Calculated properties

gaseous LaCl2I, name: dichloroiodolanthanum by G0W0@ωB97X-D3(BJ)//ωB97X-D3(BJ) (remark: not checked against measurements) → electron binding energy of occupied level 1, numbered downward from the highest with degenerate levels taken together 10.0 eV, electron binding energy of occupied level 2, numbered downward from the highest with degenerate levels taken together 10.4 eV, electron binding energy of occupied level 3, numbered downward from the highest with degenerate levels taken together 11.6 eV, electron binding energy of occupied level 4, numbered downward from the highest with degenerate levels taken together 11.8 eV, electron binding energy of occupied level 5, numbered downward from the highest with degenerate levels taken together 12.1 eV, electron binding energy of occupied level 6, numbered downward from the highest with degenerate levels taken together 12.4 eV
4H-SiC (P63mc), P on C's site next to interstitial O, 4H polytype, charge 0, spin 1/2, on the quasi-cubic site of C, about C1 symmetry, nucleus: Si with 4 C at 1.88 to 1.90 Å, 2.69 Å from the atom with the most spin by hybrid DFT (HSE06) (remark: this charge is never the stable one; probably depends on the cell's size; sensitive to the k-mesh) → net spin within the atom's Voronoi cell 0.048 electrons, s-orbital spin population in the atom's PAW sphere 0.003 electrons, net p-electron spin within the atom's projector augmented-wave sphere 0.004 electrons, atomic d spin population ρ_d (PAW sphere) 0.011 electrons
alpha-quartz silica (P3221, no. 154), Sn_Si-Li_i complex, charge 0, spin 1/2, about C1 symmetry, nucleus: O with 1 Si at 1.59 Å and 1 Sn at 1.96 Å, 1.96 Å from the atom with the most spin by DD-PBE0 on HSE06 geometries → ¹⁷O isotropic hyperfine coupling constant -77.3 MHz, ¹⁷O anisotropic HFCC A_aniso (A∥ = A_iso + 2A_aniso) -16.7 MHz, quadrupolar coupling constant χ of oxygen-17 -4.40 MHz, net spin within the atom's Voronoi cell 0.098 electrons
F-43m phase of GaP with Be-for-Ga substitution at 6.25% of the Ga positions (doping level 1.5×10²¹ cm⁻³), periodic array of neutral dopants, at the undoped r2SCAN lattice, no spin-orbit coupling by DFT (r2SCAN) (remark: not checked against measurements) → E_VBM − E_F 0.326 eV, distance of the Fermi level below the bottom of the conduction band 2.184 eV